Simulation summary

formula  case  functional  remark  result
the bcc Mo(110) / 3 atomic planes of N-terminated rock-salt TiN(111) / bcc W(110) junction  listed from the bottom up, matched at 10:9:10 surface cells, strained by up to 1.1%, close-packed rows parallel  r2SCAN meta-GGA  an idealized interface  d$_{int}$ (TiN to upper W) 1.27 angstrom; minimum N-W distance at the interface between the TiN and the upper W 2.07 angstrom; minimum Ti-W distance at the interface between the TiN and the upper W 2.86 angstrom
the aqueous equilibrium [Co(H2O)6]³⁺ + SO4²⁻ ⇌ [Co(SO4)(H2O)5]⁺ + H2O  ligand, in any protonation state: sulfate  LC-ωPBE-D3(BJ)/SMD//B3LYP-D4 with no outer waters  the same calculation in ωB97M-V/SMD missed its lab check; the method's mean absolute error on like measurements is 8.8 log units  log10 of the complex formation constant at 25 °C 20.2
polar orthorhombic (Pca21) ZrO2 with Gd on 6.25% of the cation sites and compensating vacancies on 1.56% of the O sites  clamped to the polar phase's (111) plane at 0% biaxial strain, in its own lowest orientation, one quasi-random Zr30Gd2O63 cell  DFT (PBEsol)  not checked against measurements  film energy relative to the polar orthorhombic phase (Pca2_1) film -0.3 meV per formula unit
bare W(110) versus methylated amorphous SiO2 (a model of SiOCH), with 2.8 Si-CH3 and 1.4 OH per nm²  initial uptake of pentakis(dimethylamido)tantalum after the inhibitor aniline (100 Pa; a layer with a one-molecule gap in each cell wherever it stays), precursor at 10 Pa  transition-state theory on optB88-vdW//r2SCAN+rVV10 (no better than guessing on published processes)  r2SCAN+rVV10 missed its lab check on sticking probabilities; first steps on ideal surfaces, not a film's selectivity; one patch of a glass that a learned potential made; the limits are for a further step that takes 1 s or no time; the slab may have a lower form; this approach missed its lab check on selectivity; uptake on SiOCH is rough; uptake on W(110) is rough  lower estimate of log10 of the relative uptake rate, W(110) vs. SiOCH, at T = 150 °C -7.4; lower estimate of log10 of the relative uptake rate, W(110) vs. SiOCH, at T = 250 °C -10.2; lower estimate of log10 of the relative uptake rate, W(110) vs. SiOCH, at T = 350 °C -12.1; upper limit of the log10 uptake-rate ratio W(110)/SiOCH at 150 °C -5.6; upper limit of the log10 uptake-rate ratio W(110)/SiOCH at 250 °C -6.5; upper limit of the log10 uptake-rate ratio W(110)/SiOCH at 350 °C -7.0
F in an interstitial site of the Σ3 (111)[1$\bar{1}$0] symmetric tilt boundary of CsCl-type RuAl  1.62 solute atoms per nm²  r2SCAN + Landauer transport  this method missed its lab check on pure metals' clean boundaries; may not be converged  excess specific resistance relative to the clean boundary -0.22 fΩ m²; resistance–area product (RA) 1.29 fΩ m²; mean reflection coefficient for electrons 64.1 %; area-normalised Landauer conductance, G/A 0.4988 ×10¹⁵ S/m²
Si(110) at 1 ML H coverage (one H on every top-layer Si)  reaction Si-H* + SnCl4 → Si-SnCl3* + HCl, 1.25 nm² cell  r2SCAN+rVV10  this method missed its lab check on barriers  surface reaction barrier starting from the adsorbed state 1.83 eV; transition-state energy relative to the separated reactants 1.49 eV
bare Ru(0001)  Cl atom (in Cl2Mo; bonded to Mo, and to Ru of the surface; one of 2 alike) of the adsorbed product of the step MoCl3* → MoCl2* + Cl* (earlier: MoCl5 dissociates at its bond to Cl, then the fragment gives Cl to the face), coverage 0.99 per nm²  r2SCAN on r2SCAN+rVV10 geometries  the product may have lower forms  ground-state QTAIM charge of Cl -0.55 e; Cl Bader charge (core-hole state, incl. hole charge) -0.03 e; change in adsorbate Bader electron population from the ground state to the core-hole state (overestimates electron transfer) 0.76; range of initial-state Cl 2p3/2 core-level shifts among like atoms (max − min) 0.11 eV
gas-phase SiH$_{2}$Cl⁺ production via e⁻ + Si$_{2}$H$_{5}$Cl → SiH$_{2}$Cl⁺ + SiH$_{3}$ + 2e⁻  parent molecule: chlorodisilane  CCSD(T)//ωB97X-D3(BJ)  not checked against measurements  thermodynamic threshold energy at 0 K 11.10 eV
cyclopentadienyl (Cp) adlayer on Mo(321)  1.11 nm² cell  rev-vdW-DF2  not checked against measurements; a forced packing, past saturation  ΔE$_{f}$ per adsorbate at 4.5 nm^-2 vs. CH$_{4}$(g) and H$_{2}$(g), mean 4.42 eV; ΔE$_{f}$ per adsorbate at 5.4 nm^-2 vs. CH$_{4}$(g) and H$_{2}$(g), mean 4.95 eV
the gas-phase ion-pair formation e⁻ + AlCl(NCO) → Al(NCO)⁺ + Cl⁻ + e⁻  -  r2SCAN-D4//ωB97X-D3(BJ)  not checked against measurements  thermodynamic threshold energy at 0 K 8.67 eV
the gas-phase reaction Si(CH3)2(N(CH3)2)2 + Si(NH2)4 → Si(CH3)2(NH2)(N(CH3)2) + Si(NH2)3(N(CH3)2)  second reactant: a molecular model of an amino group; surface modeled: silicon nitride  ωB97M-V//ωB97X-D3(BJ)  not checked against measurements; one step's saddle wasn't found in DFT  singlet TS enthalpy at 298 K with respect to the isolated reactants (step 1 of 2) 108.1 kJ mol⁻¹
Ge DB backed by three Ge atoms near the Ge(001)/HfO$_{2}$ interface  0.7 Å into the Ge from interface 2, the lower (001) face of Ge against HfO2, total charge 0, reaction: Ge• + H2 → Ge-H + H  HSE06 hybrid DFT  one path at one site in one model; the released atom ends up bonded, not free; an end point may not be fully relaxed; may include a change elsewhere in the stack; the path dips below its start; not checked against measurements  reaction energy, ΔE 0.19 eV